Within LDA on r2SCAN+rVV10 geometries, a free-standing (001) slab of monoclinic (P21/c) Hf$_{0.5}$Zr$_{0.5}$O$_{2}$ with 6 cation layers (planes alternating Hf and Zr, 2×1 in-plane supercell, unpassivated, 1 Be substituting Hf plus 1 O vacancy per 53 Å² surface cell, dopants in the second cation layer from the lower-vacuum-level face of the undoped film) (remark: the same calculation in r2SCAN+rVV10 missed its lab check) is found to have a segregation energy from the film's middle (negative if favorable) of -0.805 eV per Be.